First-principles data

Task: estimate the PET-MAD-S 1.6 (machine-learned potential) result for cubic LaInF6 (space group Fm-3m) (biaxially strained by +2% in the (001) plane).
Answer: strain energy 9.755 meV per atom and avg. in-plane stress (+ = tension) 3.495 GPa

Q: What does LDA give for rhombohedral Cd4ZnSTe4 (space group R3m) ((11-20) in-plane biaxial strain of -1.5%, no out-of-plane cell relaxation)?
A: The strain energy is 5.013 meV per atom and the avg. in-plane stress (+ = tension) is -1.815 GPa.

Task: estimate the r²SCAN+rVV10 result for rock-salt YN (shear strain of +2.4% between the [001] and [110] directions).
Answer: strain energy 3.445 meV per atom and shear stress 3.157 GPa

Task: estimate the SevenNet-0 (machine-learned potential) result for tetragonal ordered Ba0.5Sr1.5Zn (space group P4mm) (uniaxial [001] strain of +1%).
Answer: strain energy 0.305 meV per atom and uniaxial tensile stress (negative in compression) 0.233 GPa

Task: estimate the PBEsol result for monoclinic In3GaP2Sb2 (space group C2) ((100) in-plane biaxial strain of +3%, no out-of-plane cell relaxation).
Answer: strain energy 17.97 meV per atom and avg. in-plane stress (+ = tension) 3.212 GPa

Task: estimate the PET-OMat-S (machine-learned potential) result for tetragonal Cd2OTe (space group I-42d) (biaxially strained by -1.5% in the (001) plane).
Answer: strain energy 1.540 meV per atom and avg. in-plane stress (+ = tension) -0.651 GPa

Q: What does r²SCAN+D4 give for rhombohedral Be2Zn3Se4Te (space group R3m) ((11-20) in-plane biaxial strain of -3%, no out-of-plane cell relaxation)?
A: The strain energy is 21.15 meV per atom and the avg. in-plane stress (+ = tension) is -5.618 GPa.

Task: estimate the PBEsol result for monoclinic Pt6CdAg3 (space group Pm) (biaxially strained by +2.25% in the (010) plane) (remark: doubtful).
Answer: strain energy 16.92 meV per atom

Q: What does r²SCAN+D4 give for rhombohedral MgCdZn3S5 (space group R3m) (biaxially strained by +1% in the (0001) plane)?
A: The strain energy is 1.701 meV per atom and the avg. in-plane stress (+ = tension) is 1.281 GPa.

Q: What does r²SCAN give for trigonal ordered GaP0.75As0.25 (space group P3m1) (biaxially strained by +1% in the (11-20) plane)?
A: The strain energy is 2.416 meV per atom and the avg. in-plane stress (+ = tension) is 1.834 GPa.

Task: estimate the r²SCAN result for palmierite-type Ba3Nb2O8 (biaxially strained by -0.8% in the (0001) plane).
Answer: strain energy 0.707 meV per atom and avg. in-plane stress (+ = tension) -0.823 GPa

Task: estimate the AM05 result for rhombohedral perovskite KNbO3 (biaxially strained by -1% in the (11-20) plane).
Answer: strain energy 2.306 meV per atom and avg. in-plane stress (+ = tension) -2.396 GPa

Task: estimate the PBEsol result for monoclinic CsRbH4N2 (space group Pm) ((001) in-plane biaxial strain of +3%, no out-of-plane cell relaxation).
Answer: strain energy 1.898 meV per atom and avg. in-plane stress (+ = tension) 0.444 GPa

Q: What does r²SCAN give for trigonal ScInAlN3 (space group P3m1) (biaxially strained by -1% in the (0001) plane)?
A: The strain energy is 3.800 meV per atom and the avg. in-plane stress (+ = tension) is -5.372 GPa.

Task: estimate the r²SCAN result for Tl2BaSn2Te4 (space group C2/m) (+1.5% uniaxial strain along [010]).
Answer: strain energy 0.999 meV per atom and uniaxial tensile stress (negative in compression) 0.568 GPa

Task: estimate the MACE-MPA-0 (machine-learned potential) result for tetragonal CdZn2STe2 (space group I-4m2) (uniaxial [001] strain of -3%).
Answer: strain energy 2.383 meV per atom and uniaxial tensile stress (negative in compression) -0.839 GPa

Q: What does PBEsol give for wurtzite ZnO (space group P63mc) (-2.4% biaxial strain in the (10-10) plane)?
A: The strain energy is 7.630 meV per atom and the avg. in-plane stress (+ = tension) is -4.249 GPa.

Q: What does AM05+U give for 15R-ZnS (space group R3m) (-0.8% biaxial strain in the (0001) plane)?
A: The strain energy is 1.261 meV per atom and the avg. in-plane stress (+ = tension) is -1.289 GPa.

Task: estimate the MACE-MPA-0 (machine-learned potential) result for CuAl2-type In2Cu (shear strain of +3% between the [001] and [100] directions).
Answer: strain energy 0.702 meV per atom and shear stress 0.372 GPa

Q: What does PBEsol give for MgCdZn2O4 (space group I-4m2) (+1% biaxial strain in the (001) plane)?
A: The strain energy is 1.089 meV per atom and the avg. in-plane stress (+ = tension) is 2.047 GPa.

Task: estimate the MACE-MPA-0+D3(BJ) (machine-learned potential) result for CsLiCu2Br4 (space group I222) (+1% uniaxial strain along [100]).
Answer: strain energy 0.162 meV per atom and uniaxial tensile stress (negative in compression) 0.164 GPa

Q: What does rigid-ion Morse (force field) give for alpha-PbO2-type GeO2 (space group Pbcn) (shear strain of +3% between the [010] and [100] directions)?
A: The strain energy is 3.173 meV per atom and the shear stress is 3.613 GPa.

Task: estimate the PBEsol result for tetragonal CuInTe2 (space group I-42d) (shear strain of +5.4% between the [110] and [001] directions).
Answer: strain energy 7.485 meV per atom and shear stress 1.515 GPa

Task: estimate the LDA result for trigonal CsTiO6Cl (space group P312) (biaxially strained by +1.2% in the (0001) plane).
Answer: strain energy 2.961 meV per atom and avg. in-plane stress (+ = tension) 2.977 GPa

Task: estimate the PET-OMat-S (machine-learned potential) result for CaSn2 (space group P-3m1) (+4.5% uniaxial strain along [11-20]).
Answer: strain energy 5.570 meV per atom and uniaxial tensile stress (negative in compression) 1.143 GPa

Q: What does PET-OMAD-S (machine-learned potential) give for monoclinic SrTaP2O8 (space group C2/m) (biaxially strained by +2% in the (001) plane)?
A: The strain energy is 4.299 meV per atom and the avg. in-plane stress (+ = tension) is 2.491 GPa.

Q: What does rigid-ion Morse (force field) give for tetragonal ZrO2 (space group P42/nmc) (biaxially strained by +1% in the (100) plane) (remark: doubtful)?
A: The strain energy is 3.629 meV per atom and the avg. in-plane stress (+ = tension) is 5.183 GPa.

Q: What does r²SCAN give for trigonal Sc2GaN3 (space group P-3m1) (biaxially strained by -0.5% in the (0001) plane)?
A: The strain energy is 0.989 meV per atom and the avg. in-plane stress (+ = tension) is -2.662 GPa.

Q: What does GFN1-xTB (tight binding) give for monoclinic GaAl3As3Sb (space group Cm) (biaxially strained by -1.5% in the (100) plane)?
A: The strain energy is 4.066 meV per atom and the avg. in-plane stress (+ = tension) is -1.938 GPa.

Q: What does r²SCAN give for rhombohedral ZnSe (space group R3m) ((0001) in-plane biaxial strain of +2%, no out-of-plane cell relaxation)?
A: The strain energy is 8.512 meV per atom and the avg. in-plane stress (+ = tension) is 2.864 GPa.

Q: What does MACE-MPA-0+D3(BJ) (machine-learned potential) give for MgSnO3 (space group P21/m) (+3% biaxial strain in the (001) plane, other dimensions held)?
A: The strain energy is 16.24 meV per atom and the avg. in-plane stress (+ = tension) is 5.915 GPa.

Q: What does PBEsol give for tetragonal Rb3TlCl4 (space group I4/mmm) (biaxially strained by -1.5% in the (100) plane)?
A: The strain energy is 2.382 meV per atom and the avg. in-plane stress (+ = tension) is -0.784 GPa.